First-principles data

formula, symmetry, system, theory, remark, result
CuAgGa₂Se₄, #39, -, PBEsol+D3(BJ), -, DOS within ~0.4 eV of EF 0.063 states/eV per atom
TiMo₄Ru, #12, -, PET-OMat-S (machine-learned potential), -, wavenumber of the lowest-lying optical phonon at the Brillouin zone centre (negative if imaginary) 122.8 1/cm
Nb6FeRu, Pm-3, -, BEEF-vdW, -, mean atomic volume 16.8 Å3/atom
TiCo, #221, -, DFT (LDA), -, total magnetic moment per atom 0.33 μB/atom
RbMg₄Sb₃, #123, +1% uniaxial strain along [001], SevenNet-0 (machine-learned potential), -, elastic strain energy 0.181 meV/atom; uniaxial stress (tension positive) 0.166 GPa
ordered In₀.₇₅Al₀.₂₅P₀.₇₅Sb₀.₂₅, #6, -, DFT (r2SCAN), doubtful: the gap is so narrow that the bands may be inverted, me* 0.09 m0
Rh₇In, #225, -, DFT-PBEsol, -, Poisson's ratio (Voigt–Reuss–Hill average) 0.276; polycrystalline longitudinal sound velocity 6.005 km/s; vt (polycrystal) 3.342 km/s; elastic Debye temperature θD 458.5 K
Cu4S, P-421c, -, hybrid DFT (HSE06), -, computed Eg 0.00 eV
AlB₄N₅, #119, -, hybrid DFT (HSE06), -, enthalpy of formation -1.18 eV per atom
Sr₂CaRhS₆, #14, -, r2SCAN+rVV10, -, DOS within ~0.4 eV of EF 0.486 states/eV per atom
HfZrN₂O, #107, -, MS-B86bl, -, enthalpy of formation -2.12 eV per atom
NaCaSb, #216, -, PBEsol+D3, -, me* 0.20 m0